DFT results

## ZrTiVO (Immm)
rMS-RPBEl results
ΔEf: -1.17 eV per atom

## ordered Ga0.5Al0.5N (P4/mmm), +3% uniaxial strain along [100], other dimensions held
GGA-PBEsol results
static dielectric constant ε0: 38.1

## ordered Sr0.5Ca0.5O (P4/mmm), at 2 GPa
PET-OMAD-S (machine-learned potential) results
remark: without LO-TO splitting
ω_max(Γ): 375 cm⁻¹

## Cs2TeCl4IBr (I4mm)
HSE06 hybrid DFT results
calculated Eg: 2.60 eV